With HSE, we obtain for trirutile-type lithium hexafluorogermanate a calculated least direct gap of 8.81 eV.